[r²SCAN] TiMnRu2 (space group #123): bare plasma frequency ω_pl = 4.66 eV, v_F,rms = 4.98 ×10⁵ m/s, interconnect figure of merit ρλ = 12.4 ×10⁻¹⁶ Ω m², plasma frequency along the direction where it is lowest = 4.61 eV, maximum plasma energy ħω_p = 4.76 eV, ρ × λ (best axis) = 11.8 ×10⁻¹⁶ Ω m²
[r2SCAN+rVV10] NaVTe2 (space group #12): bare plasma frequency ω_pl = 1.52 eV, v_F,rms = 2.95 ×10⁵ m/s, interconnect figure of merit ρλ = 78.1 ×10⁻¹⁶ Ω m², plasma frequency along the direction where it is lowest = 0.57 eV, maximum plasma energy ħω_p = 2.10 eV, ρ × λ (best axis) = 52.0 ×10⁻¹⁶ Ω m²
[r²SCAN] CaPt3Ga4 (space group #123): bare plasma frequency ω_pl = 5.93 eV, v_F,rms = 7.74 ×10⁵ m/s, interconnect figure of merit ρλ = 11.3 ×10⁻¹⁶ Ω m², plasma frequency along the direction where it is lowest = 5.08 eV, maximum plasma energy ħω_p = 6.32 eV, ρ × λ (best axis) = 9.95 ×10⁻¹⁶ Ω m²
[r²SCAN] beta1-trinickel silicide: bare plasma frequency ω_pl = 1.96 eV, v_F,rms = 1.66 ×10⁵ m/s, interconnect figure of merit ρλ = 24.1 ×10⁻¹⁶ Ω m²
[r²SCAN] Tm4Os7Ge6 (space group Im-3m): bare plasma frequency ω_pl = 2.52 eV, v_F,rms = 2.04 ×10⁵ m/s, interconnect figure of merit ρλ = 18.1 ×10⁻¹⁶ Ω m², transport spin polarisation = 0.0 %
[r²SCAN] FeNiPt4 (space group Cmmm): bare plasma frequency ω_pl = 6.30 eV, v_F,rms = 6.44 ×10⁵ m/s, interconnect figure of merit ρλ = 9.38 ×10⁻¹⁶ Ω m², plasma frequency along the direction where it is lowest = 5.62 eV, maximum plasma energy ħω_p = 6.66 eV, ρ × λ (best axis) = 8.10 ×10⁻¹⁶ Ω m²
[r²SCAN] AuZn6Ga12 (space group #148): bare plasma frequency ω_pl = 5.15 eV, v_F,rms = 8.10 ×10⁵ m/s, interconnect figure of merit ρλ = 16.1 ×10⁻¹⁶ Ω m², plasma frequency along the direction where it is lowest = 4.99 eV, maximum plasma energy ħω_p = 5.43 eV, ρ × λ (best axis) = 14.8 ×10⁻¹⁶ Ω m²
[r²SCAN] Ca2NiCu (space group P21/m): bare plasma frequency ω_pl = 3.79 eV, v_F,rms = 5.53 ×10⁵ m/s, interconnect figure of merit ρλ = 19.9 ×10⁻¹⁶ Ω m², plasma frequency along the direction where it is lowest = 2.60 eV, maximum plasma energy ħω_p = 4.88 eV, ρ × λ (best axis) = 11.9 ×10⁻¹⁶ Ω m²
[r²SCAN] Nb6OsPt (space group #200): bare plasma frequency ω_pl = 3.82 eV, v_F,rms = 4.14 ×10⁵ m/s, interconnect figure of merit ρλ = 15.4 ×10⁻¹⁶ Ω m²
[r²SCAN] Ba2AuZn4Ge3 (space group #115): bare plasma frequency ω_pl = 3.68 eV, v_F,rms = 6.05 ×10⁵ m/s, interconnect figure of merit ρλ = 27.1 ×10⁻¹⁶ Ω m², plasma frequency along the direction where it is lowest = 2.38 eV, maximum plasma energy ħω_p = 4.18 eV, ρ × λ (best axis) = 21.7 ×10⁻¹⁶ Ω m²
[r²SCAN] Sc12Ni6In (space group #204): bare plasma frequency ω_pl = 1.65 eV, v_F,rms = 1.55 ×10⁵ m/s, interconnect figure of merit ρλ = 31.2 ×10⁻¹⁶ Ω m², transport spin polarisation = -4 %
[r2SCAN+rVV10] La6NiBi2 (space group #189): bare plasma frequency ω_pl = 1.57 eV, v_F,rms = 2.07 ×10⁵ m/s, interconnect figure of merit ρλ = 44.9 ×10⁻¹⁶ Ω m², plasma frequency along the direction where it is lowest = 1.39 eV, maximum plasma energy ħω_p = 1.88 eV, ρ × λ (best axis) = 33.8 ×10⁻¹⁶ Ω m²
[r²SCAN] MgMnB4 (space group #55): bare plasma frequency ω_pl = 0.69 eV, v_F,rms = 1.27 ×10⁵ m/s, interconnect figure of merit ρλ = 138 ×10⁻¹⁶ Ω m², plasma frequency along the direction where it is lowest = 0.66 eV, maximum plasma energy ħω_p = 0.75 eV, ρ × λ (best axis) = 122 ×10⁻¹⁶ Ω m²
[r²SCAN] Cs3ZnSn4 (space group #59): bare plasma frequency ω_pl = 1.83 eV, v_F,rms = 4.09 ×10⁵ m/s, interconnect figure of merit ρλ = 60.9 ×10⁻¹⁶ Ω m², plasma frequency along the direction where it is lowest = 0.61 eV, maximum plasma energy ħω_p = 2.83 eV, ρ × λ (best axis) = 25.6 ×10⁻¹⁶ Ω m²
[r²SCAN] Y8Ge3SeS4 (space group #166): bare plasma frequency ω_pl = 3.63 eV, v_F,rms = 7.34 ×10⁵ m/s, interconnect figure of merit ρλ = 27.4 ×10⁻¹⁶ Ω m², plasma frequency along the direction where it is lowest = 3.63 eV, maximum plasma energy ħω_p = 3.65 eV, ρ × λ (best axis) = 27.3 ×10⁻¹⁶ Ω m²
[r²SCAN] HfTi2C (space group Cmmm): bare plasma frequency ω_pl = 3.81 eV, v_F,rms = 3.46 ×10⁵ m/s, interconnect figure of merit ρλ = 12.8 ×10⁻¹⁶ Ω m², plasma frequency along the direction where it is lowest = 3.08 eV, maximum plasma energy ħω_p = 4.19 eV, ρ × λ (best axis) = 11.1 ×10⁻¹⁶ Ω m²
[r2SCAN+rVV10] Y6MgSe8 (space group #225): bare plasma frequency ω_pl = 4.49 eV, v_F,rms = 8.76 ×10⁵ m/s, interconnect figure of merit ρλ = 21.7 ×10⁻¹⁶ Ω m²
[r²SCAN] SrRuZn2Ga (space group #123): bare plasma frequency ω_pl = 4.26 eV, v_F,rms = 7.03 ×10⁵ m/s, interconnect figure of merit ρλ = 20.9 ×10⁻¹⁶ Ω m², plasma frequency along the direction where it is lowest = 3.85 eV, maximum plasma energy ħω_p = 4.98 eV, ρ × λ (best axis) = 15.4 ×10⁻¹⁶ Ω m²
[r²SCAN] La2PdGa4Al3 (space group #115): bare plasma frequency ω_pl = 3.35 eV, v_F,rms = 5.12 ×10⁵ m/s, interconnect figure of merit ρλ = 24.5 ×10⁻¹⁶ Ω m², plasma frequency along the direction where it is lowest = 2.32 eV, maximum plasma energy ħω_p = 3.75 eV, ρ × λ (best axis) = 20.1 ×10⁻¹⁶ Ω m²
[r²SCAN] K3Cu8Te2S4 (space group #12): bare plasma frequency ω_pl = 1.82 eV, v_F,rms = 2.99 ×10⁵ m/s, interconnect figure of merit ρλ = 50.8 ×10⁻¹⁶ Ω m², plasma frequency along the direction where it is lowest = 0.22 eV, maximum plasma energy ħω_p = 2.82 eV, ρ × λ (best axis) = 25.5 ×10⁻¹⁶ Ω m²
[r²SCAN] TiMn3Ir2Al2 (space group #115): bare plasma frequency ω_pl = 2.23 eV, v_F,rms = 2.44 ×10⁵ m/s, interconnect figure of merit ρλ = 27.2 ×10⁻¹⁶ Ω m², plasma frequency along the direction where it is lowest = 0.88 eV, maximum plasma energy ħω_p = 2.66 eV, ρ × λ (best axis) = 19.5 ×10⁻¹⁶ Ω m²
[r²SCAN] SrCoIn5 (space group #123): bare plasma frequency ω_pl = 3.14 eV, v_F,rms = 5.04 ×10⁵ m/s, interconnect figure of merit ρλ = 26.8 ×10⁻¹⁶ Ω m², plasma frequency along the direction where it is lowest = 3.12 eV, maximum plasma energy ħω_p = 3.15 eV, ρ × λ (best axis) = 26.3 ×10⁻¹⁶ Ω m²
[r2SCAN+rVV10] Cs2HgCl (space group #63): bare plasma frequency ω_pl = 2.14 eV, v_F,rms = 3.45 ×10⁵ m/s, interconnect figure of merit ρλ = 46.5 ×10⁻¹⁶ Ω m², plasma frequency along the direction where it is lowest = 0.49 eV, maximum plasma energy ħω_p = 3.10 eV, ρ × λ (best axis) = 24.2 ×10⁻¹⁶ Ω m²
[r²SCAN] Y4Ir4Ga (space group #12): bare plasma frequency ω_pl = 2.76 eV, v_F,rms = 3.50 ×10⁵ m/s, interconnect figure of merit ρλ = 25.3 ×10⁻¹⁶ Ω m², plasma frequency along the direction where it is lowest = 1.93 eV, maximum plasma energy ħω_p = 3.51 eV, ρ × λ (best axis) = 17.1 ×10⁻¹⁶ Ω m²
[r²SCAN] Y8C3As2 (space group #12): bare plasma frequency ω_pl = 1.55 eV, v_F,rms = 2.18 ×10⁵ m/s, interconnect figure of merit ρλ = 48.5 ×10⁻¹⁶ Ω m², plasma frequency along the direction where it is lowest = 1.29 eV, maximum plasma energy ħω_p = 1.71 eV, ρ × λ (best axis) = 41.8 ×10⁻¹⁶ Ω m²
[r²SCAN] TiPt2Cu (space group #59): bare plasma frequency ω_pl = 4.65 eV, v_F,rms = 5.39 ×10⁵ m/s, interconnect figure of merit ρλ = 13.3 ×10⁻¹⁶ Ω m², plasma frequency along the direction where it is lowest = 3.33 eV, maximum plasma energy ħω_p = 5.54 eV, ρ × λ (best axis) = 9.86 ×10⁻¹⁶ Ω m²
[r²SCAN] Au7Sn2Ge2 (space group #12): bare plasma frequency ω_pl = 4.97 eV, v_F,rms = 7.30 ×10⁵ m/s, interconnect figure of merit ρλ = 15.9 ×10⁻¹⁶ Ω m², plasma frequency along the direction where it is lowest = 3.87 eV, maximum plasma energy ħω_p = 5.97 eV, ρ × λ (best axis) = 11.6 ×10⁻¹⁶ Ω m²
[r²SCAN] Y3Ag2Al9 (space group #71): bare plasma frequency ω_pl = 3.04 eV, v_F,rms = 4.96 ×10⁵ m/s, interconnect figure of merit ρλ = 28.5 ×10⁻¹⁶ Ω m², plasma frequency along the direction where it is lowest = 2.43 eV, maximum plasma energy ħω_p = 3.53 eV, ρ × λ (best axis) = 21.4 ×10⁻¹⁶ Ω m²
[r²SCAN] Mg2Pd3Ag (space group #123): bare plasma frequency ω_pl = 6.55 eV, v_F,rms = 10.5 ×10⁵ m/s, interconnect figure of merit ρλ = 12.6 ×10⁻¹⁶ Ω m², plasma frequency along the direction where it is lowest = 6.13 eV, maximum plasma energy ħω_p = 7.32 eV, ρ × λ (best axis) = 10.0 ×10⁻¹⁶ Ω m²
[r²SCAN] HfBi (space group #198): bare plasma frequency ω_pl = 3.98 eV, v_F,rms = 5.91 ×10⁵ m/s, interconnect figure of merit ρλ = 19.0 ×10⁻¹⁶ Ω m²
[r²SCAN] VMo2 (space group I4/mmm): bare plasma frequency ω_pl = 7.12 eV, v_F,rms = 7.70 ×10⁵ m/s, interconnect figure of merit ρλ = 8.08 ×10⁻¹⁶ Ω m², plasma frequency along the direction where it is lowest = 6.89 eV, maximum plasma energy ħω_p = 7.23 eV, ρ × λ (best axis) = 7.89 ×10⁻¹⁶ Ω m²
[r2SCAN+rVV10] La3InTe2 (space group #71): bare plasma frequency ω_pl = 2.11 eV, v_F,rms = 4.44 ×10⁵ m/s, interconnect figure of merit ρλ = 50.4 ×10⁻¹⁶ Ω m², plasma frequency along the direction where it is lowest = 1.76 eV, maximum plasma energy ħω_p = 2.28 eV, ρ × λ (best axis) = 41.8 ×10⁻¹⁶ Ω m²